Computed values

Cu on Zn's site next to a vacancy of Zn in wurtzite ZnO (P63mc) (charge +1, spin 2, about C1 symmetry, nucleus: Zn with 4 O at 1.94 to 2.01 Å, 4.55 Å from the atom with the most spin) was studied in DD-PBE0 on HSE06 geometries (remark: the ground state is unsure; sensitive to the k-mesh; the isotropic part lacks core polarization), where its ⁶⁷Zn Fermi contact parameter a equals -5.09 MHz and its ⁶⁷Zn anisotropic hyperfine constant b (A∥ = a + 2b) equals -0.51 MHz.